DFT results

According to DFT (r2SCAN), VRh₆Pt₅ in Cmmm has an Im ε_inter at ħω = 3 eV of 15 and an Im ε_inter at ħω = 5 eV of 4.9.

According to DFT (r2SCAN), Hf₄RuIr₃ in I4/mmm has an Im ε_inter at ħω = 0.5 eV of 157, an Im ε_inter at ħω = 0.75 eV of 67, an Im ε_inter at ħω = 1 eV of 30, an Im ε_inter at ħω = 1.25 eV of 19, an Im ε_inter at ħω = 1.5 eV of 17 and an Im ε_inter at ħω = 2 eV of 15.

At the DFT (r2SCAN) level, ZrMo₄ in I4/m shows an Im ε_inter at ħω = 0.5 eV of 95, an Im ε_inter at ħω = 0.75 eV of 54, an Im ε_inter at ħω = 1 eV of 42, an Im ε_inter at ħω = 1.25 eV of 38, an Im ε_inter at ħω = 1.5 eV of 36 and an Im ε_inter at ħω = 2 eV of 27.

At the DFT (r2SCAN) level, Ni₂PdAl₂ in P4/mbm shows an Im ε_inter at ħω = 3 eV of 11 and an Im ε_inter at ħω = 5 eV of 8.7.

According to r²SCAN+rVV10, YZrSb₂ in R3̄m has an Im ε_inter at ħω = 3 eV of 12 and an Im ε_inter at ħω = 5 eV of 9.4.

At the DFT (r2SCAN) level, YCo₂Si₄ in Pnma shows an Im ε_inter at ħω = 3 eV of 17 and an Im ε_inter at ħω = 5 eV of 13.

At the DFT (r2SCAN) level, LaPdAs in P6̄m2 shows an Im ε_inter at ħω = 3 eV of 13 and an Im ε_inter at ħω = 5 eV of 10.

At the DFT (r2SCAN) level, Ti₅Sn₃Se in P6₃/mcm shows an Im ε_inter at ħω = 3 eV of 14 and an Im ε_inter at ħω = 5 eV of 11.

At the r²SCAN+rVV10 level, Rb₂TlAg₂Br₇ in I4/mmm shows an Im ε_inter at ħω = 3 eV of 0.21 and an Im ε_inter at ħω = 5 eV of 1.3.

According to DFT (r2SCAN), ScZn₂Al in Amm2 has an Im ε_inter at ħω = 0.5 eV of 56, an Im ε_inter at ħω = 0.75 eV of 49, an Im ε_inter at ħω = 1 eV of 43, an Im ε_inter at ħω = 1.25 eV of 31, an Im ε_inter at ħω = 1.5 eV of 29 and an Im ε_inter at ħω = 2 eV of 19.

At the DFT (r2SCAN) level, NbMoB₃ in Cmcm shows an Im ε_inter at ħω = 3 eV of 13 and an Im ε_inter at ħω = 5 eV of 12.

According to DFT (r2SCAN), NaPdH₃ in Pm3̄m has an Im ε_inter at ħω = 3 eV of 2.1 and an Im ε_inter at ħω = 5 eV of 1.2.